Calculated properties

At the WC level, TiGa₃(111) [Pm-3m] (11.4 Å film) shows a density of states N(E) averaged over approximately E_F ± 0.2 eV of 0.331 states/eV per atom.
At the PBEsol level, GePbCSn(11-20) [P3m1] (6.1 Å film) shows a density of states N(E) averaged over approximately E_F ± 0.2 eV of 0.518 states/eV per atom.
According to vdW-DF, Pt₂GeSi(100) [Pmma] (9.8 Å film) has a density of states N(E) averaged over approximately E_F ± 0.2 eV of 0.175 states/eV per atom.
At the PW91 level, WGeSi [C2/m] shows a density of states N(E) averaged over approximately E_F ± 0.2 eV of 0.175 states/eV per atom.
At the PBE level, the (11-20) surface of MoSiC2 [P3m1] (4.7 Å film) shows a density of states N(E) averaged over approximately E_F ± 0.2 eV of 0.484 states/eV per atom.
According to RPBE, Pd(111) (6.7 Å film) has a density of states N(E) averaged over approximately E_F ± 0.2 eV of 2.366 states/eV per atom.
At the PBEsol level, Co₂Al₃ [C2/m] shows a density of states N(E) averaged over approximately E_F ± 0.2 eV of 0.533 states/eV per atom.
According to PBEsol, Ti₂CN(10-10) [R-3m] (4.3 Å film) has a density of states N(E) averaged over approximately E_F ± 0.2 eV of 0.562 states/eV per atom.
At the r2SCAN level, LiRuIn₂(110) [Fm-3m] (6.8 Å film) shows a density of states N(E) averaged over approximately E_F ± 0.2 eV of 0.532 states/eV per atom.
At the PBE+D3(BJ) level, a 2D sheet of ZrTe₂ [P-3m1] (1 layer) shows a density of states N(E) averaged over approximately E_F ± 0.2 eV of 0.344 states/eV per atom.
At the LDA level, In [Fm-3m] shows a density of states N(E) averaged over approximately E_F ± 0.2 eV of 0.420 states/eV per atom and a Fermi-surface average of v_F of 15.06 10⁵ m/s.
At the r2SCAN level, PdSe₂(111) [Pa-3] (3.7 Å film) shows a density of states N(E) averaged over approximately E_F ± 0.2 eV of 0.528 states/eV per atom.
According to PBE, a slab model of the (10-10) surface of CrFe₂ (about 10 Å thick ({211} on the underlying cubic axes), with Ni for the outermost Fe) (remark: doubtful) has a density of states N(E) averaged over approximately E_F ± 0.2 eV of 1.213 states/eV per atom, a spin polarization near the Fermi level of 1.14 % and a max. atomic spin moment m_s of 2.109 μB.
According to PBE, HfTa₂C₃(10-10) [P-3m1] (11.1 Å film) has a density of states N(E) averaged over approximately E_F ± 0.2 eV of 0.298 states/eV per atom.
According to r2SCAN, the (110) surface of KHg2 [Imma] (4.3 Å film) (remark: doubtful) has a density of states N(E) averaged over approximately E_F ± 0.2 eV of 0.607 states/eV per atom.
At the LDA level, FeB-type TiSi(010) [Pnma] (5.4 Å film) shows a density of states N(E) averaged over approximately E_F ± 0.2 eV of 0.625 states/eV per atom.
According to LDA (VWN), hcp Mg [P6₃/mmc] has a density of states N(E) averaged over approximately E_F ± 0.2 eV of 0.432 states/eV per atom.
At the LDA level, IrPtSi₂(010) [Pmc2₁] (12.2 Å film) (remark: doubtful) shows a density of states N(E) averaged over approximately E_F ± 0.2 eV of 0.213 states/eV per atom.
According to PBEsol, the (010) surface of Ta3CN2 [Amm2] (18.3 Å film) has a density of states N(E) averaged over approximately E_F ± 0.2 eV of 0.357 states/eV per atom.
According to PBE, the (11-20) surface of TiWN [P3m1] (7.5 Å film) has a density of states N(E) averaged over approximately E_F ± 0.2 eV of 0.682 states/eV per atom.
At the PBEsol level, ThTl3 [Pm-3m] (remark: doubtful) shows a density of states N(E) averaged over approximately E_F ± 0.2 eV of 0.719 states/eV per atom and a Fermi-surface average of v_F of 5.269 10⁵ m/s.
At the optB86b-vdW level, a 2D sheet of GeSe₂ [P-3m1] (4 layers) shows a density of states N(E) averaged over approximately E_F ± 0.2 eV of 0.296 states/eV per atom.
At the PBE level, the (11-20) surface of hcp Hf [P63/mmc] (6.4 Å film) (remark: doubtful) shows a density of states N(E) averaged over approximately E_F ± 0.2 eV of 0.944 states/eV per atom.
At the PBEsol level, Ce₂BiO₂(101) [I4/mmm] (3.8 Å film) (remark: doubtful) shows a density of states N(E) averaged over approximately E_F ± 0.2 eV of 2.148 states/eV per atom.